| compound | symmetry | functional | result |
|---|---|---|---|
| SrTaF7 | P21/m | HSE06 hybrid DFT | optical dielectric constant 2.31; refr. index 1.52; Δn 0.024; sub-gap reflectivity R 0.043; clamped-ion polarisability 8.55 Å³ per formula unit |
| KPrP4O12 | P21 | r2SCAN meta-GGA | optical dielectric constant 2.56; lattice contribution to the static dielectric constant 3.86; refr. index 1.60; Δn 0.017; sub-gap reflectivity R 0.053; clamped-ion polarisability 20.5 Å³ per formula unit |